Calculated properties

Formula; Symmetry; System; expt.; Functional; Remark; Conduction-band effective mass [m_0]
IrCsS₂; R3m; -; -; rVV10; -; 0.50
Cs₂Te₃; Cmc2₁; -1% axial strain in the [100] direction; -; r2SCAN; -; 0.43
Be₅Cd₃Se₄Te₄; R3m; -; -; r2SCAN; -; 0.20
MgHg3S4; C2/m; -; -; r2SCAN; -; 0.34
CS2; P42/mnm; at 4 GPa; -; LDA; -; 0.58
AgBC₄PN₃; R3m; +2.4% axial strain in the [112̄0] direction; -; vdW-DF3-opt1; doubtful; 3.26
NaHgSe; C2/m; -; -; HSE06; doubtful; 0.35
C₁₀H₄Cl₂N₂S; P1̄; -; -; r2SCAN+D3(BJ); doubtful; 2.57
ordered In₀.₈Al₀.₂P; I4̄m2; -; -; PBEsol; -; 0.08
Zr₃CaSrO₈; Cm; -; -; r2SCAN+rVV10; -; 1.17
51R-SiC; R3m; +3.6% uniaxial strain along [0001]; unstrained SiC (phase not stated): electron mass = 0.6 m_e (mean value); r2SCAN; doubtful: the result may have an error that comes from the set-up or the analysis; 0.60
C₁₆H₆F₄N₂O₂; P2₁/c; -; -; optPBE-vdW; -; 4.28
BiCa₂I; R3̄m; fixed Sr₂BiI cell; -; PBEsol; -; 0.16
Rb₂CsPO₄; I4̄2m; -; -; TASK; -; 0.50
ordered Cd₀.₅Hg₀.₅S; Pna2₁; +1.5% isotropic strain within the (001) plane; -; HSE06; -; 0.12
AlHgCuTe₃; Cm; -; -; TASK; doubtful; 0.12